DFT results

| Compound | Space group | System | Method | Remark | Result |
|---|---|---|---|---|---|
| ClPZn2 | P3m1, no. 156 | +1.5% (0001) biaxial strain, out-of-plane dimension fixed | PBE+D3(BJ) | - | ΔE vs. the undeformed cell 3.274 meV atom⁻¹; average in-plane stress (σxx + σyy)/2 (tensile > 0) 2.050 GPa |
| Al5BN8Y2 | P3m1, no. 156 | under an applied pressure of 9 GPa | vdW-DF-C09 | - | me* 0.39 m₀ |
| GeO8Si2Zr | Pm, no. 6 | - | DFT (PBE) | - | atomic volume 9.6 A^3/atom |
| RbSn2As3O12 | R-3 | on the lattice of RbSn2P3O12 | MS2 | - | calculated band gap 3.46 eV |
| L21 Au2InTm | - | - | r²SCAN+rVV10 | - | magnetic moment per atom 0.41 μB per atom |
| Pd2NiPtGe4 | Pm | -1.6% biaxial strain in the (001) plane | DFT (PBEsol) | - | atomic volume 15.1 A^3/atom |
| AgCs2F6Ga | Fm-3m, no. 225 | - | DFT (PBE) | - | atomic volume 18.2 A^3/atom |
| Mg4GeSiO8 | P3m1 | +0.8% uniaxial strain along [0001] | rev-vdW-DF2 | - | mh* (harmonic average over directions) 2.833 m₀ |
| C3Ta2Zr | P-3m1, no. 164 | ε_[0001] = +1.6%, uniaxial | DFT (PBEsol) | - | lowest ω_opt(Γ) (< 0 if imaginary) 99.46 1/cm |
| GeSi2Sn | P3m1, no. 156 | (0001) in-plane biaxial strain of -3% | GFN1-xTB (tight binding) | - | atomic volume 24.1 A^3/atom |
| O5SbTa | I4mm, no. 107 | under an applied pressure of 8 GPa | r2SCAN meta-GGA | - | volumetric strain -5.735 % |
| TiW7 | Cmmm | - | EAM (force field) | - | atomic volume 16.1 A^3/atom |
| MoSe6TaV2 | R3, no. 146 | (0001) in-plane biaxial strain of +0.75% | DFT (PBE) | doubtful: the smearing may have much effect on the result | magnetic moment per atom 0.28 μB per atom |
| rhombohedral Bi | R-3m, no. 166 | - | WC | doubtful: the k-mesh, or the interpolation on it, may be too coarse | electronic density of states near the Fermi level (within about 0.2 eV) 0.063 states/eV per atom |
| Na2Nb2O3S3 | R3, no. 146 | - | r²SCAN+D3(BJ) | - | me* 0.99 m₀ |
| HfPdSiW | Pmmm, no. 47 | under an applied pressure of 5 GPa | SevenNet-l3i5 (machine-learned potential) | doubtful: it relaxed to a cell whose proportions differ from the given one's by over 8% | atomic volume 15.6 A^3/atom |